Simulation summary

Crystal; System; Functional; Remark; Result
gaseous OsO2F; name: fluorodioxoosmium; ωB97M-V//ωB97X-D3(BJ); spin-contaminated; "contribution of osmium 5d atomic orbitals to the molecular orbital that loses an electron on vertical ionization 61 %; contribution of oxygen 2p atomic orbitals to the molecular orbital that loses an electron on vertical ionization 26 %; contribution of fluorine 2p atomic orbitals to the molecular orbital that loses an electron on vertical ionization 10 %; RMS radius of the vertically ionized orbital 1.4 angstrom"
gaseous OsH2; name: osmium dihydride; ωB97M-V//ωB97X-D3(BJ); -; "contribution of osmium 5d atomic orbitals to the molecular orbital that loses an electron on vertical ionization 98 %; RMS radius of the vertically ionized orbital 1.1 angstrom"
gaseous OsCp2; name: bis(cyclopentadienyl)osmium; ωB97M-V//ωB97X-D3(BJ); -; "contribution of osmium 5d atomic orbitals to the molecular orbital that loses an electron on vertical ionization 82 %; contribution of carbon 2p atomic orbitals to the molecular orbital that loses an electron on vertical ionization 17 %; RMS radius of the vertically ionized orbital 1.4 angstrom"
gaseous OsS3; name: osmium trisulfide; ωB97M-V//ωB97X-D3(BJ); -; "contribution of osmium 5d atomic orbitals to the molecular orbital that loses an electron on vertical ionization 73 %; contribution of osmium 6s atomic orbitals to the molecular orbital that loses an electron on vertical ionization 19 %; contribution of sulfur 3p atomic orbitals to the molecular orbital that loses an electron on vertical ionization 8 %; RMS radius of the vertically ionized orbital 1.3 angstrom"